First-principles data

Formula, Symmetry, Theory, Result, experiment
FeCo3B2, No. 42, r2SCAN meta-GGA, ρ_calc 8.06 g/cc; signed distance to the hull of all other phases (positive above) 46 meV atom⁻¹; cohesive energy 5.42 eV/atom; total density of states (TDOS) at EF 0.32 per eV per atom, -
Cs2UO4, No. 62, r2SCAN+rVV10, ρ_calc 6.21 g/cc; signed distance to the hull of all other phases (positive above) 179 meV atom⁻¹; cohesive energy 5.42 eV/atom, "Cs2UO4 (tetragonal, I4/mmm): density 6.6 g/cm³ (298 K)"
Li2Rh2ZnAl2Si, No. 115, r2SCAN meta-GGA, ρ_calc 5.83 g/cc; signed distance to the hull of all other phases (positive above) 120 meV atom⁻¹; cohesive energy 4.04 eV/atom; total density of states (TDOS) at EF 0.33 per eV per atom, -
Pb7PtAl16Se16S16, No. 5, HSEsol, ρ_calc 4.78 g/cc, -